Calculated properties

r2SCAN molecular dynamics predicts that one impact of a neutral 25 eV Ar atom on rearranged form of bare monoclinic HfO2(001) (incident along the normal, aimed at a point 0.1 Å from the highest Hf atom, on a line that passes 1.72 Å from O at the top and 0.10 Å from Hf 0.9 Å below the top, slab at 0 K, at the moment of the greatest force on the projectile) (remark: one trajectory, not a mean) has an instantaneous force on the projectile of 72.6 eV/Å, a distance r from the incident particle to the nearest Hf atom of 1.57 Å, a depth of the impinging particle referenced to the topmost atom of the host (positive downwards) of -0.60 Å and a kinetic energy of the projectile of 1.67 eV.
r2SCAN-D4/SMD//B3LYP-D4 predicts that the aqueous cleavage of the Si-C bond of Si(OH)3-CF3 (a cluster model of a low-k film, as made or after a plasma) by water (model with 3 extra explicit waters, reacting associatively in pure water) (remark: this method missed its lab check; the change with temperature is unreliable) has a common logarithm of the transition-state theory (TST) rate per bond per second in pure water at 80 °C of -1.7 and a common logarithm of the transition-state theory (TST) rate per bond per second in pure water at 160 °C of -0.7.
DFT (PBEsol) predicts that Fe_5/α-cristobalite SiO2(101) with 4.9 single Si–OH groups per nm² (prior to any reaction with the substrate) (remark: the same calculation in r2SCAN+rVV10 missed its lab check; may include a change of the surface itself; rests on an intact structure that is metastable against reacting with the surface; the flat form may be barely stable, or a saddle; the flat form isn't level) has a flat-lying to heaped or upright conversion energy of -1.74 eV.
PBEsol ΔSCF on r2SCAN+rVV10 geometries gives a Sn atom (in Cl2Sn; bonded to 2 Cl, and to Co of the surface) of reacted SnCl4 (split into Cl2Sn (on Co and Si) and 2 × Cl (on Co and Si)) on CoSi2(111) without adsorbates, its outer trilayer consisting of one Co plane between two Si planes (coverage 0.91 × 10¹⁴ cm⁻²) (remark: its lab check passed, but had no case like this; its calibration, in a metal, may not carry over; other products may be lower) a Sn 3d5/2 binding energy (referenced to the Fermi level, calibrated to one measured line) of 485.78 eV.
LAK on r2SCAN geometries gives an O atom (bonded to 1 In and 2 Ga; 2.80 Å from the defect) at an O vacancy holding one H (charge -1; as H on metal; the missing O was bonded to 1 In and 2 Ga; nearest metals Ga at 1.9 Å, Ga at 2.0 Å, In at 2.3 Å, In at 3.0 Å and Zn at 3.5 Å) in amorphous oxide with a metal composition of In:Ga:Zn = 2:1:1 (remark: such values missed their lab check; a learned potential made the glass; it may ionize in a larger cell; metals trap two of the electrons, and in HSE06 such forms are almost never as stable as charge +1) a C_Q(¹⁷O) of -3.66 MHz.
optB88-vdW//rev-vdW-DF2 predicts that the reaction Sc(N(CH3)2)3* → Sc(CH3NCH2)(N(CH3)2)2* + H* on Al/Sc-terminated Al3Sc(111) precovered with 3.4 N(CH3)2 per nm² (surface cell area 2.03 nm²) (remark: the same calculation in rev-vdW-DF2 missed its lab check on clean surfaces' barriers; the layer rearranges into a higher form than its reference, and a lower one may exist; an adsorbed state may be short-lived; the surface itself rearranges) has an E_TS − E_IS, with the adsorbed reactant as initial state of 0.78 eV.
rev-vdW-DF2 on r2SCAN+rVV10 geometries predicts that the reaction Y-O + NH3 → Y-NH2 + H-O of one molecule with one Y-O bond in amorphous phase of Y2Si2O7 (attack at the Y of one YO7 unit, on a typical 2.37 Å bond whose leaving O is linked to 1 Si and 2 Y at 87° and 129° to it) (remark: not checked against measurements; a learned potential made the glass; other bonds change too; the search is unsure in glasses with a metal) has an insertion energy of the intact molecule from the gas phase to a site beside the bond in the empty glass of 1.87 eV.
r2SCAN+rVV10 on r2SCAN geometries gives an interstitial Ni in organosilicate glass (SiCOH) with CH2 making up a quarter of the inter-silicon bridges (charge q = +1, average of all cells) (remark: not checked against measurements; the glass is a bond-switching model; an electronic state is unsure) a diffusion barrier for 10 Å of travel starting at the global-minimum site of 0.94 eV.
hybrid DFT (HSE06) predicts that Ca on Al's site in alpha-Al2O3 (R-3c) (charge +2, spin 3/2, about C3 symmetry) (remark: the ground state is unsure) has a net spin magnetization summed over all Al sites of -0.04 electrons, a net spin magnetization summed over all Ca sites of 0.04 electrons and a net spin magnetization summed over all O sites of 3.00 electrons.
hybrid DFT (HSE06) gives Ga-site Ag in zincblende gallium(III) phosphide (F-43m, No. 216) (overall spin moment 2 μB when the defect charge is 0, 1 μB when it is -1) (remark: the spin is unsure) a total mass-weighted distortion ΔQ (0/-1) of 1.82 amu^½ Å and a largest atom displacement on changing charge state, 0/-1 of 0.07 Å.
DFT (r2SCAN) predicts that an interstitial Rh in PSG, P/Si = 0.125 (in the +3 charge state, mean over the most stable site of each cell) (remark: this method missed its lab check; the glass is a bond-switching model) has a nearest-neighbour distance from Rh of 1.85 Å.
r2SCAN on r2SCAN+rVV10 geometries gives reacted F2 (split into 2 × F (on Ge)) on Ge(100)-(2×1), with one OH and one H on each dimer, and every OH on the same side of the row (coverage 0.78 per nm²) (remark: other products may be lower) an E_vac(with adsorbate) − E_vac(without adsorbate) of 0.23 eV.
PBEsol ΔSCF on HSE06 geometries gives a Si atom (bonded to 3 C at 1.84 to 1.85 Å and 1 F at 1.84 Å; bonded to the added F; 0.9 Å into the 4H-SiC from the interface at the Si face (0001) of 4H-SiC) at an O vacancy with added F (charge +1; 0.9 Å into the amorphous SiO2 from the interface at the Si face (0001) of 4H-SiC) in a stack of 4H-SiC with SiO2 films on its polar faces (remark: atoms' shifts narrowly missed their lab check; one small model of the interface; the frozen core made Si's shifts 12% too large in test molecules) a Si 2p core-level shift relative to the same atom in the defect-free structure of 1.17 eV, an initial-state Si 2p binding energy shift relative to the same atom in the defect-free structure of 1.35 eV and a screening part of the defect-induced Si 2p core-level shift (same atom, with vs. without the defect) of -0.18 eV.
r2SCAN on r2SCAN+rVV10 geometries predicts that a C atom (in C11H24HfN3; bonded to H, 2 C and Hf; one of 5 alike) of reacted HfCp(NMe2)3 (turned into C11H24HfN3 (with H from the slab, on O)) on β-Si3N4 (0001) with surface densities of 6.0 nm⁻² for OH and 6.0 nm⁻² for NH (coverage 0.67 × 10¹⁴ cm⁻²) (remark: the surface is metastable, as it has a lower form; other products may be lower) has a Bader effective charge of carbon in the ground state of -0.12 e, a Bader charge on core-ionised C, counting the hole's positive charge of -1.27 e, an adsorbate's uptake of Bader electrons in response to core ionisation (overstates the charge transfer) of 0.08 and a difference between the highest and lowest initial-state C 1s shifts of like atoms of 0.19 eV.
DFT (r2SCAN) predicts that the Sc-F pair (Sc_{Zr}–F_{O}) in baddeleyite (zirconium oxide) (O site (3 × Zr, 2.05–2.16 Å), q = 0) (remark: such values missed their lab check) has a mean O 1s BE shift vs. defect-free bulk in the initial-state approximation (2 atoms 2.2 Å from the defect centre, lower-valued of 2 groups at this distance) of -0.20 eV, an initial-state ΔE_B(O 1s) w.r.t. perfect crystal (one atom at r = 2.2 Å from defect center, higher-valued of 2 site types at this r) of -0.10 eV, an O 1s binding energy shift relative to defect-free bulk in the initial-state approximation (single atom 2.6 Å from the defect centre) of -0.24 eV, an O 1s binding energy shift relative to defect-free bulk in the initial-state approximation (single atom 2.8 Å from the defect centre) of -0.20 eV, an oxygen 1s initial-state core-level shift (CLS) in binding energy with respect to the pristine crystal, for the one atom with the lower value among 2 inequivalent types 3.2 Å from the center of the defect of -0.04 eV and an initial-state ΔE_B(O 1s) w.r.t. perfect crystal (one atom at r = 3.2 Å from defect center, higher-valued of 2 site types at this r) of 0.04 eV.
HSEsol gives Cd on Ga's site next to Sn on Ga's site in wurtzite GaN (P63mc) (in its lowest form at each charge) (remark: not checked against measurements) a lowest diagonal component of the elastic dipole tensor in its principal axes, for charge state +1 and a Fermi level at the valence band edge (positive if it swells the crystal) of 13.2 eV, an intermediate principal value of the force dipole tensor (elastic dipole, positive for dilation of the crystal) in the +1 charge state, E_F at the valence band top of 22.0 eV and a largest principal value of the elastic dipole tensor in charge state +1 with the Fermi level at the VBM (positive for lattice expansion) of 22.7 eV.
hybrid DFT (HSE06) gives the N-Ge pair (N_{C}–Ge_{C}) in carbon (Fd-3m, No. 227) (most stable configuration of each charge state) a Fermi level above E_V at which the stable charge state changes between 0 and -1, for a hydrostatic volume change of -1.5% of 4.379 eV, a Fermi level above E_V at which the stable charge state changes between 0 and -1, for a hydrostatic volume change of +1.5% of 4.325 eV, a defect level (0/-1) above E_v with -2% biaxial strain in the (001) plane, in the energetically preferred orientation of 3.965 eV, a defect level (0/-1) above E_v with +2% biaxial strain in the (001) plane, in the energetically preferred orientation of 3.907 eV, a (0/-1) charge transition level above the VBM at -1% strain under uniaxial stress along [110], most favorable defect orientation of 4.211 eV and a (0/-1) charge transition level above the VBM at +1% strain under uniaxial stress along [110], most favorable defect orientation of 4.199 eV.
PBEsol ΔSCF on r2SCAN geometries predicts that the Zr-O pair (Zr_{Al}–O_{N}) in wurtzite aluminum nitride (charge -2, atom: Zr with 1 O at 2.10 Å and 4 N at 2.14 to 2.94 Å, part of the defect) (remark: such values missed their lab check, which had only other elements) has a Zr 3d XPS chemical shift vs. Zr on the Al site (q = +1) of -3.10 eV.
rev-vdW-DF2 gives the band of the scissor of CH2 bonded to C and three Mo (one mode per cell) at the reacting site after the step Et* → CH2=CH2* + H* (earlier: Et is adsorbed alone) on clean Mo(110) surface (cell area 1.1 nm²) (remark: such values missed their lab check in r2SCAN+rVV10; the product may have lower forms) a harmonic frequency of 1393 1/cm.
optB86b-vdW on r2SCAN geometries gives dissolved Sn in iridium monosilicide (Pnma, No. 62) (chemical potentials bounded by the elemental phases or spontaneous vacancy formation, competing compounds not considered) (remark: not checked against measurements) an activation energy for interstitial diffusion at equilibrium under Ir-rich conditions, referenced to the most stable site of 4.94 eV and an activation energy for interstitial diffusion at equilibrium under Si-rich conditions, referenced to the most stable site of 4.27 eV.
ωB97X-D3(BJ) predicts that the gas-phase ligand-exchange reaction SnCl2 + AlH(CH3)2 → SnHCl + Al(CH3)2Cl has a length of the newly formed Sn–H bond in the first product of 1.77 Å, a Mayer bond order of the new Sn-H bond in the first product of 0.96, a net atomic charge of Sn in the first product by Hirshfeld partitioning of 0.39 e, a r_Al–Cl (new bond in product 2) of 2.11 Å, a Mayer bond index for the Al-Cl bond formed in the second product of 1.14 and a Hirshfeld charge on Al in the second product of 0.58 e.
r2SCAN ΔSCF predicts that Cl on S's site next to P on S's site in 2H-MoS2 (P63/mmc) (2H polytype, at the measured lattice, charge 0, atom: P with 3 Mo at 2.43 Å, part of the defect) (remark: such values missed their lab check, which had only other elements) has a P 2p XPS chemical shift vs. P on the S site (q = -1) of 0.47 eV, an initial-state P 2p binding-energy shift with respect to the P_S defect with charge -1 of 0.46 eV and a final-state contribution to the P 2p core-level shift relative to P on the S site in charge state -1 of 0.01 eV.
hybrid DFT (HSE06) predicts that B on Sc's site in ScAl7N8 (Cm) (an ordered alloy) has a zero-phonon energy for electron capture at a centre of charge +1 of 4.53 eV, a structural relaxation energy after a defect of charge +1 captures an electron of 1.38 eV, a mean phonon energy ħω for electron capture at q = +1 of 59 meV, a lower bound on the Huang–Rhys factor S for electron capture in charge state +1 of 23.3, a classical energy barrier to non-radiative electron capture by the defect in charge state +1 of 1.80 eV and a free-to-bound emission peak (radiative electron capture, initial q = +1) of 3.15 eV.
binary-encounter-Bethe (BEB) theory on G0W0 levels//ωB97X-D3(BJ) predicts that gaseous Ge(NH2)2 (name: diamidogermanium) (remark: not checked against measurements) has a total electron impact ionisation cross-section at 70 eV of 9.56 Å², a total electron impact ionisation cross-section at 100 eV of 9.13 Å², a total electron impact ionisation cross-section at 200 eV of 7.07 Å², a total electron impact ionisation cross-section at 500 eV of 4.08 Å² and a total electron impact ionisation cross-section at 1000 eV of 2.45 Å².